Computed values

Crystal, Space group, System, Method, Remark, Result
NiCuZnAl, F-43m, -, HSE, -, calculated band gap 0.00 eV
orthorhombic SnCaO3, -, -, r²SCAN, -, depth of the self-trapped hole's level 1.68 eV; hole self-trapping energy 0.58 eV
Zn2Na2TeO6, C222_1, element: Na, r²SCAN, -, binding energy of the loosest Na atom 4.36 eV; voltage for the loosest Na atom 4.36 V; volume that the loosest Na atom takes up -2.5 Å³; change of the cell's net moment with one Na atom removed 1 μB; voltage at which the first Na leaves 4.36 V
WCu2S4, P-42m, -, r²SCAN, -, shear modulus 14 GPa; Young's modulus 35 GPa
Zn2MgO3(010), Cmc2_1, -, r²SCAN, -, surface energy 1.23 J/m²
VCr2AlO6, R3, -, r²SCAN, -, density 4.88 g/cm³
AlLiTe2(110), I-42d, against: water, "band alignment (HSE06, as a correction to r2SCAN+rVV10)", -, margin for making hydrogen at pH 7 by HSE06 0.86 eV; margin for making oxygen at pH 7 by HSE06 0.85 eV; limiting margin for splitting neutral water by HSE06 at the most stable face 0.85 eV
Ir2InO6, Cmmm, -, SCAN, the magnetic order is undecided, magnetic moment 0.18 μB per atom